{"formula": "monoclinic BiCsO₆Pb₂", "sg": "No. 12", "xc": "DFT (r2SCAN)", "magnetic moment [μB per atom]": 0.00}
{"formula": "tetragonal bismuth cobaltite", "sg": "No. 99", "xc": "DFT (PBE)", "magnetic moment [μB per atom]": 0.00}
{"formula": "ThIr2Si2", "sg": "I4/mmm", "xc": "DFT (r2SCAN)", "magnetic moment [μB per atom]": 0.00}
{"formula": "orthorhombic barium digermanide", "sg": "No. 63", "xc": "DFT (r2SCAN)", "magnetic moment [μB per atom]": 0.00}
{"formula": "rhombohedral Fe₂HgPdSc₄", "sg": "No. 166", "xc": "DFT (r2SCAN)", "magnetic moment [μB per atom]": 0.00}
{"formula": "Cs3Mo2I9", "sg": "P-3m1", "xc": "r2SCAN+rVV10", "magnetic moment [μB per atom]": 0.00}
{"formula": "monoclinic AuCl₂Li", "sg": "No. 13", "xc": "DFT (r2SCAN)", "magnetic moment [μB per atom]": 0.00}
{"formula": "monoclinic AuBr₄Cs", "sg": "No. 14", "xc": "DFT (PBE)", "magnetic moment [μB per atom]": 0.00}